DFT results

formula & symmetry & functional & remark & formation enthalpy [eV/atom] \\
\hline
TiVC & Cm & DFT-PBEsol & - & -0.58 \\
TlZnRhI$_{6}$ & P312 & hybrid DFT (HSE06) & - & -0.64 \\
YIn2Cu3O6 & C2/m & DFT-PBEsol & - & -1.55 \\
AgBC$_{4}$P$_{2}$N$_{2}$ & Cmm2 & PET-OMAD-S (machine-learned potential) & - & 0.70 \\
Mg$_{2}$Au$_{4}$SeS$_{7}$ & P1 & DFT (r2SCAN) & - & -0.51 \\
PbSbO$_{2}$F & P2$_{1}$/m & rVV10 & - & -1.72 \\
V$_{2}$W$_{3}$N$_{5}$ & P$\bar{6}$m2 & PET-MAD-S 1.6 (machine-learned potential) & - & -0.72 \\
Ti$_{2}$MoWS$_{2}$Te$_{6}$ & Cm & rev-vdW-DF2 & doubtful: it includes the strain energy of another functional's geometry & -0.57 \\
CaInAlF$_{6}$ & P312 & DFT-PBEsol & - & -3.22 \\
MgSn$_{2}$S$_{3}$ & I4/mmm & DFT-PBEsol & - & -0.76 \\
LiSr2CuO4 & P4/mmm & DFT-PBEsol & - & -2.03 \\
CrTi2SiC4 & P3m1 & r²SCAN+rVV10 & - & -0.12 \\
Ta$_{5}$Mo & C2/m & hybrid DFT (HSE06) & - & -0.09 \\
Ba$_{2}$SrMgAg$_{2}$ & I4/mmm & DFT (r2SCAN) & - & -0.16 \\
ScPdCu$_{2}$Ni$_{2}$ & Imm2 & AM05 & - & -0.37 \\
Sc$_{8}$Se$_{7}$S$_{5}$ & C2 & BEEF-vdW & doubtful: it includes the strain energy of another functional's geometry & -1.82 \\